{"compound": "brookite titania", "system": "(010) surface plane, film 13.8 angstroms in thickness", "method": "PBEsol+U", "E_vac − E_VBM [eV]": 7.60, "expt.": "TiO2 (phase not stated): ionisation energy 7.3 eV"}
{"compound": "ordered In₀.₆Al₀.₄As", "space_group": "Imm2", "method": "PBEsol", "formation energy per atom [eV atom⁻¹]": -0.28}
{"compound": "NaCl-type chromium monotelluride", "system": "(001) surface plane, film 11.4 angstroms in thickness", "method": "BLYP", "net spin moment [μ_B/atom]": 2.00}
{"compound": "ordered Sn₀.₅Ge₀.₅", "space_group": "Fmmm", "system": "(100) surface plane, film 5.5 angstroms in thickness", "method": "PBE", "calculated band gap Eg [eV]": 0.00}
{"compound": "NaPb", "space_group": "P4/mmm", "system": "(110) surface, 9.5 Å film", "method": "PBE+SOC", "workfunction [eV]": 2.73}
{"compound": "CaAl₂Si₂", "space_group": "P3̄m1", "system": "point defect Pb_Al, 1 out of 12", "method": "PBE", "substitutional energy [eV]": 1.49}
{"compound": "AgCuAl₆", "space_group": "Pmmm", "system": "point defect Zn_Cu, 1 out of 4", "method": "PET-OMat-S (machine-learned potential)", "substitutional energy [eV]": 0.33}
{"compound": "Rb₄HCl₃", "space_group": "P4/mmm", "method": "PBEsol", "elastic constant C13 [GPa]": 4.97, "elastic constant C33 [GPa]": 36.61, "elastic constant C44 [GPa]": 5.34}